Simulation summary

Crystal; Space group; Functional; Remark; In2PAs–In2NAs mixing energy (R3m endmembers as reference) [meV atom⁻¹]
In4PNAs2; Pm; DFT (PBE); doubtful: it includes the strain energy of another functional's geometry; 22.15